Calculated properties

r2SCAN+rVV10 run on MoPtNi2 [I-4m2], (100) surface, 7.3 Å film finished: calculated band-gap energy = 0.0 eV
r²SCAN run on Al5P2Sb3 [R3m], (11-20) surface, 6.2 Å film finished: calculated band-gap energy = 0.4 eV
HSE run on (100) AsIn2Pd3 surface [Cmc21], 11.6-Å-thick slab finished: calculated band-gap energy = 0.0 eV
HISS run on (010) O6PbSnSr2 surface [P21/c], 5.9-Å-thick slab finished: calculated band-gap energy = 3.3 eV
HSE run on Ba8GeP8Sn3 [P1] finished: calculated band-gap energy = 0.9 eV
HSE run on (11-20) Ga3InLa4 surface [R-3m], 5.3-Å-thick slab finished: calculated band-gap energy = 0.0 eV
HSE run on Co2Ge, (100) film, about 7 Å thick, with Pt for the outermost Co finished: calculated band-gap energy = 0.0 eV
HSE run on Hf2PtGa2 [C2/m] finished: calculated band-gap energy = 0.0 eV
LDA (VWN) run on MoTa4, (001) thin film, ~8 Å thick ({100} of the parent cubic lattice) finished: calculated band-gap energy = 0.0 eV
r2SCAN+SOC run on ScPd5Zn4 [P4/mmm], (101) surface, 9.3 Å film finished: calculated band-gap energy = 0.0 eV
HSE run on Lu3Sc3Al2N [Fmm2] finished: calculated band-gap energy = 0.0 eV
r2SCAN-L run on Ca2InPd [P4/mmm] finished: calculated band-gap energy = 0.0 eV